monoclinic HfO2 in P2_1/c, #14, interstitial H complexed with a Ba atom occupying a Hf lattice site / PBE0 (remark: the host may rearrange around Ba_Hf–H_i(+1); the host may rearrange around Ba_Hf(0)) / binding energy (positive if they attract) (Ba_Hf(0) + H_i(+1) → Ba_Hf–H_i(+1)): 0.46 eV